Simulation summary

Within DFT (r2SCAN), La2Rh4Sn3Ge (P-4m2) is found to have a number of 5d electrons per lanthanum atom in filled states of 2.0, a mean energy of the filled lanthanum 5d states measured from the Fermi level of -2.39 eV, a number of 4f electrons per lanthanum atom in filled states of 0.2, a mean energy of the filled lanthanum 4f states measured from the Fermi level of -1.66 eV, a number of 4d electrons per rhodium atom in filled states of 8.4 and a mean energy of the filled rhodium 4d states measured from the Fermi level of -2.45 eV.